{"formula": "SrBi2O4", "sg": "#12", "case": "uniaxially strained by +2% along [001]", "xc": "r2SCAN+D3(BJ)", "maximum first-shell bond length around bismuth [Å]": 2.275, "mean ε_trans [%]": -0.216}